Computed values

CsPN2 (space group Fd-3m) | LDA | formation energy per atom: -0.85 eV per atom
BaMnPF (space group P4/nmm) | PBEsol | near-Fermi-level density of states (DOS, window half-width ≈ 0.2 eV): 0.630 states/eV per atom | spin polarization P close to the Fermi level: -73.87 % | highest spin magnetic moment among all atomic sites: 1.347 Bohr magnetons
GaInSc2Sr2 (space group Imma) | HSE06 | calculated energy gap: 0.15 eV
In4NAs2P (space group R3m) | PET-OMat-S (machine-learned potential) | formation energy per atom: -0.02 eV per atom